Simulation summary

With HSE06, we obtain for F on O's site next to Ge on Y's site in cubic Y2O3 in Ia-3 (in its lowest form at each charge) (remark: the supercell may bias an open shell's anisotropy; its two charges lie on unlike sites or axes; not checked against measurements) a thermodynamic transition level ε(0/-1) relative to the valence band maximum at a hydrostatic volumetric strain of -1.5% of 4.765 eV, a thermodynamic transition level ε(0/-1) relative to the valence band maximum at a hydrostatic volumetric strain of +1.5% of 4.694 eV, an ε(0/-1) − E_VBM at -2% (001) biaxial strain, lowest-energy orientation of 4.732 eV, an ε(0/-1) − E_VBM at +2% (001) biaxial strain, lowest-energy orientation of 4.591 eV, a thermodynamic transition level (0/-1) relative to the valence band maximum, uniaxial stress along [110] giving -1% strain, energetically preferred orientation of 4.706 eV and a thermodynamic transition level (0/-1) relative to the valence band maximum, uniaxial stress along [110] giving +1% strain, energetically preferred orientation of 4.702 eV.

Calculations on an yttrium–zinc defect pair (YAl–ZnAl) in α-aluminum oxide in R-3c (lowest-energy configuration for each charge state) with HSE06 (remark: the supercell may bias an open shell's anisotropy; not checked against measurements) yield a thermodynamic transition level ε(+1/0) relative to the valence band maximum at a hydrostatic volumetric strain of -1.5% of 0.639 eV, a thermodynamic transition level ε(+1/0) relative to the valence band maximum at a hydrostatic volumetric strain of +1.5% of 0.713 eV, a thermodynamic transition level ε(+1/0) relative to the valence band maximum under -2% biaxial strain in the (001) plane of 0.530 eV, a thermodynamic transition level ε(+1/0) relative to the valence band maximum under +2% biaxial strain in the (001) plane of 0.625 eV, a thermodynamic transition level (+1/0) relative to the valence band maximum, uniaxial stress along [100] giving -1% strain, energetically preferred orientation of 0.652 eV and a thermodynamic transition level (+1/0) relative to the valence band maximum, uniaxial stress along [100] giving +1% strain, energetically preferred orientation of 0.666 eV.

Calculations on a hafnium-on-gallium substitution (HfGa) in gallium arsenide (lowest-energy configuration for each charge state) with HSE06 yield a thermodynamic transition level ε(+1/0) relative to the valence band maximum at a hydrostatic volumetric strain of -1.5% of 1.279 eV, an ε(+1/0) − E_VBM at -2% (001) biaxial strain, lowest-energy orientation of 1.130 eV and a thermodynamic transition level (+1/0) relative to the valence band maximum, uniaxial stress along [110] giving -1% strain, energetically preferred orientation of 1.208 eV.

Calculations on an aluminum–vacancy defect pair (AlSi–VC) in 4H-silicon carbide in P63mc (lowest-energy configuration for each charge state) with HSE06 (remark: its two charges lie on unlike sites or axes; not checked against measurements) yield a thermodynamic transition level ε(+1/0) relative to the valence band maximum at a hydrostatic volumetric strain of -1.5% of 2.005 eV, a thermodynamic transition level ε(+1/0) relative to the valence band maximum at a hydrostatic volumetric strain of +1.5% of 2.028 eV, a thermodynamic transition level ε(+1/0) relative to the valence band maximum under -2% biaxial strain in the (001) plane of 1.673 eV, a thermodynamic transition level ε(+1/0) relative to the valence band maximum under +2% biaxial strain in the (001) plane of 2.154 eV, a thermodynamic transition level (+1/0) relative to the valence band maximum, uniaxial stress along [100] giving -1% strain, energetically preferred orientation of 1.878 eV and a thermodynamic transition level (+1/0) relative to the valence band maximum, uniaxial stress along [100] giving +1% strain, energetically preferred orientation of 2.019 eV.